Calculated properties

## C-type Y2O3, Ge–Ge complex (Ge_Y–Ge_Y), ground-state structure at each charge state q
DD-r²SCAN results
remark: not checked against measurements
algebraically smallest eigenvalue of P_ij, the elastic dipole tensor, in the +2 charge state with E_F at the valence-band edge (positive if the crystal expands): -26.5 eV
middle of the three eigenvalues of the elastic dipole P, charge state q = +2, Fermi level pinned at the VBM, P > 0 for expansion: -22.0 eV
P_max(q = +2, E_F = E_VBM), largest eigenvalue of the elastic dipole tensor (positive = expansion): -13.3 eV

## F/Si(100) at a coverage of 13.5 atoms/nm² (starting from the clean p(2×2) buckled-dimer surface), one impact of a neutral 25 eV Xe atom, perpendicular impact on a slab at 0 K, lateral offsets of 0.72 Å from F lying 1.0 Å above the uppermost host atom and 1.81 Å from Si lying 0.2 Å below it, depth positive below that atom
r²SCAN molecular dynamics results
remark: one trajectory, not a mean
nearest-neighbor distance of the projectile at t = 63.8 fs: 2.55 Å
nearest-neighbor distance of the projectile at t = 82.7 fs: 2.41 Å
nearest-neighbor distance of the projectile at t = 191.1 fs: 2.40 Å
nearest-neighbor distance of the projectile at t = 350.1 fs: 2.72 Å
nearest-neighbor distance of the projectile at t = 551.1 fs: 3.04 Å
nearest-neighbor distance of the projectile at t = 698.1 fs: 3.62 Å

## second TS in the In-P bond-breaking reaction of the InP model cluster In(OH)2(H2O)-PH2 with OH⁻(aq), 4 further explicit waters, etchant at 1 mol/L, hydrolysis; at this point: H transfer
ωB97M-V/SMD//B3LYP-D4 results
WBI(In–P_leaving): 0.03
intrinsic atomic orbital (IAO) charge on the In center: 1.56 e
partial charge on the leaving phosphorus from intrinsic atomic orbital analysis: -0.45 e

## anatase TiO2 with 1 Sc for Ti and 1 interstitial Li in 16 formula units, lowest arrangement found, stress-free, space group Pmm2, the ideal anatase cell's axes a ≤ b
DFT-LDA results
remark: the same calculation in r2SCAN+rVV10 missed its lab check; the cell is polar, so this may be a frozen ferroelectric's response
soft-mode frequency ω_s in the a direction: 247 cm-1
b-axis soft-mode frequency: 158 cm-1
frequency of the soft mode polarized along c: 341 cm-1
Δε_soft/ε_ion along a: 0.39
soft-mode fraction of the ionic dielectric constant along b: 0.14
soft-mode share of the c-axis lattice permittivity: 0.52